Simulation summary

Cu2PbS4Si(10-10) slab in P3_221 by r2SCAN meta-GGA -> surface energy per unit area 0.36 J m⁻²
AsP2Sr3(11-20) slab in P-62m by r2SCAN meta-GGA -> surface energy per unit area 0.72 J m⁻²
ordered Mg0.5Hg0.5Te(110) slab in I-42d by r²SCAN+rVV10 -> surface energy per unit area 0.35 J m⁻²
BaCuLaTe3(010) slab in Cmcm by r²SCAN+rVV10 -> surface energy per unit area 0.55 J m⁻²
BeHg3Mg8Se12(-132) slab in P1 by r2SCAN meta-GGA -> surface energy per unit area 0.43 J m⁻²
Cs2FeO4 in Pnma, (001) surface by r2SCAN meta-GGA -> surface energy per unit area 0.20 J m⁻²
La(CN2)F in Cmcm, (100) surface by r2SCAN meta-GGA -> surface energy per unit area 0.75 J m⁻²
DyPt2In in P63/mmc, (21-30) surface by DFT (PBEsol) -> surface energy per unit area 1.45 J m⁻²
Ni2Sc3Si3(010) slab in Cmcm, non-spin-polarized by r²SCAN+rVV10 -> surface energy per unit area 1.51 J m⁻²
Ga2Te3(100) slab in Imm2 by r2SCAN meta-GGA -> surface energy per unit area 0.29 J m⁻²
DyRh2P2 in P4/nmm, (112) surface by r2SCAN meta-GGA -> surface energy per unit area 1.01 J m⁻²
Ba16Cu31LiO32(10-1) slab in C2/m by r2SCAN meta-GGA -> surface energy per unit area 0.66 J m⁻²
Ca16Ge15HfO48(121) slab in P-1 by r2SCAN meta-GGA -> surface energy per unit area 1.35 J m⁻²
Ni3Pd4(112) slab in C2/m by r2SCAN meta-GGA -> surface energy per unit area 1.56 J m⁻²
AsSeY2(001) slab in P4/mmm by r2SCAN meta-GGA -> surface energy per unit area 0.69 J m⁻²
Ti3Ir2In3 in P-62m, (11-21) surface by r2SCAN meta-GGA -> surface energy per unit area 1.58 J m⁻²